- ThRh2In2 (Cmc21), neutral Th vacancy, Th-rich: r2SCAN defect formation enthalpy ΔHf 4.69 eV
- MnPt5 (Cmmm): r2SCAN degree of elongation of the equilibrium particle shape 1.01, equilibrium morphology flatness 1.07, average surface energy of the equilibrium crystal shape 1.819 J m⁻², formation energy E_f of 5 nm NPs -0.134 eV atom⁻¹, sphericity of the equilibrium crystal shape 0.92
- (110) Pt2Mo-type MoNi2 surface: r2SCAN non-dissociative NH3 adsorption energy with the r2SCAN functional -1.23 eV
- (001) Bi2P4O13 surface (C2/c): r2SCAN ionization energy 6.81 eV
- KC4O3N2H4I (P21/c): r2SCAN net spin moment 0.00 Bohr magnetons per atom
- MgV3O7 (Pnma): r²SCAN+U (remark: the magnetic order is undecided) largest local moment 0.72 Bohr magnetons, Js 0.00 T, energy advantage of parallel spin alignment over the best alternative arrangement 0.0 meV per magnetic atom
- ScCu5 (F-43m): r2SCAN calculated band gap 0.00 eV
- (20-1) Nd3CuGa3 surface (C2/m): r2SCAN non-dissociative CH4 adsorption energy with the r2SCAN functional -0.19 eV
- (121) BaGa2As2 surface (P21/c): r2SCAN (remark: on (121), C next to Ga, H to As and Ga) activation barrier Ea for CH4(ads) dissociation calculated with the r2SCAN functional 1.72 eV, r2SCAN activation energy for CH4 dissociation from the gas phase 1.563 eV, transition-state energy ETS for dissociative adsorption of CH4 (r²SCAN) 1.56 eV
- Lu17Al6RuO36 (P1), (101) surface: r2SCAN (remark: may be polar) surface energy 1.70 J m⁻²
- Mn13Ge2 (P-1): r2SCAN volume per atom 14.8 A^3/atom
- Zn12ZrSi5O24 (P1): r²SCANh calculated band gap 4.36 eV
- WCuGe24Si32P6 (P1): r2SCAN net spin moment 0.00 Bohr magnetons per atom
- SrMg3Zn12S16 (I-43m): r2SCAN D_calc 3.61 g/cm³, formation energy with respect to competing phases 67 meV/atom, E_coh per atom 3.37 eV atom⁻¹
- CsPt2Se3 (R-3m): r²SCAN+rVV10 formation energy per atom -0.76 eV atom⁻¹
- CaY2Ge4O12 (Cmme): r2SCAN D_calc 4.57 g/cm³, formation energy with respect to competing phases 14 meV/atom, E_coh per atom 5.75 eV atom⁻¹
- (102) LaNiSb2 surface (P4/nmm), no spin: r²SCAN+rVV10 workfunction 3.95 eV
- (130) Sr4InO5 surface (I4): r2SCAN workfunction 2.13 eV
- Sm2Cd3Sn3 (Pmmm), (111) surface: r²SCAN+rVV10 workfunction 3.84 eV
- (113) HfCuGeAs surface (P4/nmm): r2SCAN surface energy 1.36 J m⁻²
- (100) cubic CaZrO3 surface: r2SCAN ionization energy 5.20 eV
- (010) Cu2GeTeSe2 surface (Imm2): r2SCAN non-dissociative CO2 adsorption energy with the r2SCAN functional -0.15 eV
- La2Zr3Ge4 (Pnma): r2SCAN average surface energy of the equilibrium crystal shape 1.28 J m⁻², area fraction of the dominant facet family in the Wulff shape 21 %, equilibrium morphology flatness 1.094, degree of elongation of the equilibrium particle shape 1.03, sphericity of the equilibrium crystal shape 0.95, formation energy E_f of 5 nm NPs -0.704 eV atom⁻¹
- V8C7 (P4332), C interstitial: r2SCAN interstitial carbon binding energy -1.48 eV, change in cell volume induced by one extra carbon atom -0.3 Å3, total magnetic moment of the cell with one extra C atom relative to the pristine cell 0.00 Bohr magnetons
- Ba17Ca9LaO27 (P3m1): PBE0 volume per atom 18.4 A^3/atom
- KSbO3-type La3Ir3O11: r2SCAN (remark: the magnetic order is undecided) largest local moment 0.44 Bohr magnetons, Js 0.03 T, unsigned degree of spin polarisation at EF 41 %, energy advantage of parallel spin alignment over the best alternative arrangement -12 meV per magnetic atom
- γ-Ca2SiO4 (Pnma), (010) surface, against: SiC: band alignment (HSE06, as a correction to r²SCAN) (remark: about 0.4 eV more on a face of like energy) HSE06 VBO for holes coming from cubic SiC -0.64 eV, HSE06 barrier height min(Φe, Φh) from SiC (cubic) -0.64 eV
- (10-11) Chevrel LiMo6Se8 surface: the study of adsorption in HSE06+D4 (starting from r²SCAN's structures) ΔE_ads of H (HSE06-D4) -0.08 eV, OH adsorption energy (HSE06+D4) 0.20 eV, E_ads(H) − E_ads(OH) (HSE06+D4) -0.28 eV
- InAlP2 (P-4m2), In-site Au: the study of a defect (r²SCAN, against HSE06's band edges) ΔEf of the defect at midgap under optimal growth conditions for its formation 1.50 eV
- Sr2GeS4 (Ama2): r²SCAN, without spin-orbit coupling, over all directions electron band mass 0.63 m₀
- Co6AlSi (P4/mmm): r2SCAN modulus of rigidity 105 GPa, E 270 GPa
- MgHg (Pm-3m): r²SCAN with the RPA's correction average vacancy-set energy with RPA correction 0.51 eV